DFT results

Formula, Symmetry, System, Method, Remark, Result
one Ir adatom on Ir(111) with substitutional Cu at x = 0.25 in the first atomic layer, -, -, r2SCAN+rVV10, this method missed its lab check on metal adatoms; the added element's arrangement is assumed, adsorption energy from the free atom (negative if bound) -6.014 eV
the reaction TaBr5* + AlH3* → AlH3Br* + TaBr4* on Al-terminated Al3Ta(110), -, -, rev-vdW-DF2, this method missed its lab check, activation barrier from the separately adsorbed reactants 0.84 eV
"freestanding ZrO2 membrane with (001) faces and 6 cation layers, derived from the monoclinic P21/c polymorph", -, 1 O adsorbed as peroxide per 27 Å² cell on each surface, r2SCAN+rVV10, not checked against measurements; the k-mesh can miss a band edge, ionisation energy (mean of both faces) 7.00 eV; electron affinity (mean of both faces) 3.20 eV; computed band gap (counting any surface states) 3.80 eV
gaseous TiCl3(NEtMe), -, name: trichloro(ethylmethylamido)titanium, ωB97X-D3(BJ), -, Hirshfeld charge on the Ti atom 0.43 e; least positive Hirshfeld charge on one Cl atom -0.18 e; most positive Hirshfeld charge on one Cl atom -0.15 e; Hirshfeld charge on the ethylmethylamido ligand 0.08 e
Ta3N5, Cmcm, interstitial C, r2SCAN with HSE06 band edges, a lower state may be missing; a further charge may be stable, highest stable charge 4 e; lowest stable charge -2 e
one O atom filling a monovacancy 4.2 Å beneath the Ru(0001) surface, -, O moves off-site on relaxation, rev-vdW-DF2, -, height of O above the clean surface's top atoms -5.18 Å; displacement of O from the lattice site 0.99 Å; distance from O to the nearest Ru 2.00 Å; Bader charge of O -0.84 e; largest displacement of a host atom 0.06 Å
gaseous GeHF, -, name: fluorogermylene, ωB97X-D3(BJ), -, Ge-H distance 1.601 Å; Ge-F distance 1.760 Å; F-Ge-H angle 94 degrees
isolated system of one neutral lithium atom and one neutral cesium atom, -, for the lowest-energy unrestricted determinant found, scalar-relativistic r2SCAN, -, expectation value of S² (2.4 Å apart) 0.10; expectation value of S² (2.6 Å apart) 0.00; expectation value of S² (2.8 Å apart) 0.00; expectation value of S² (3 Å apart) 0.00
rhombohedral BaTiO3, R3m, Ar at an interstitial site, hybrid DFT (HSE06), the carriers may be the host's own; a lower state may be missing; the guest may have taken a host atom's site; this method missed its lab check, lowest stable charge 0.00 e
monoclinic As2Se3, -, F at an interstitial site, DD-RSH-CAM, a lower state may be missing; this method missed its lab check, lowest stable charge -1 e
BCl3 adsorbed on bare α-MoO3(010), -, "coverage 0.77 per nm², intact", r2SCAN+rVV10, -, deformation energy of the surface 0.01 eV; deformation energy of the adsorbate 0.00 eV; interaction energy of the deformed adsorbate and surface -0.32 eV; nonlocal dispersion term of the adsorption energy -0.23 eV; zero-point energy change on adsorption 0.01 eV; highest harmonic wavenumber of the adsorbate 950 cm-1
cubic Ti2C, -, -, rev-vdW-DF2, not checked against measurements, harmonic enthalpy of formation at 298 K -0.718 eV/atom